According to r²SCAN-D4//ωB97X-D3(BJ), the ligand redistribution SiH₂Cl₂(g) + Al(C₂H₅)₃(g) → SiHCl₂CH₂CH₃(g) + AlH(C₂H₅)₂(g) (remark: not checked against measurements) has a H(products) − H(reactants) at 298 K of -23.5 kJ/mol.

According to scalar-relativistic r²SCAN, an isolated pair of neutral Na and Cd atoms (lowest electronic state found, the interaction energy over the bare nuclei's repulsion) (remark: not checked against measurements) has a Coulomb screening factor for atoms 0.2 Å apart of 0.253, a Coulomb screening factor for atoms 0.25 Å apart of 0.195, a Coulomb screening factor for atoms 0.3 Å apart of 0.154, a Coulomb screening factor for atoms 0.35 Å apart of 0.125, a Coulomb screening factor for atoms 0.4 Å apart of 0.102 and a Coulomb screening factor for atoms 0.45 Å apart of 0.0834.

At the ωB97M-V/C-PCM//B3LYP-D4 with no outer waters and a literature proton hydration energy level, the aqueous equilibrium [Si(H3SiO4)(OH)3] ⇌ [Si(H2SiO4)(OH)3]⁻ + H⁺ (ligand, in any protonation state: silicate) (remark: the same calculation in ωB97M-V/SMD missed its lab check) shows a pKa value at 25 °C of 11.6.

At the RPBE//PBE0-D3(BJ) level, the gas-phase reaction CH3CH(CH3)NCH2 → CH3CHCH3 + CH2N (remark: not checked against measurements) shows a 298 K enthalpy of reaction of 255.1 kJ/mol.